Computed values

Formula & Case & Functional & Remark & Mean bond length of peroxide O bound to 3 cations (at the polarization's negative face) [Å] & Mean Bader charge of peroxide O bound to 3 cations (at the polarization's negative face) [e] \\
\hline
Pca2_1 ZrO2 (101) slab in vacuum (8 cation layers) & polar axis [001], 3 added O (peroxo) per side per 37 Å² cell & r²SCAN+rVV10 & not checked against measurements & 2.19 & -0.78 \\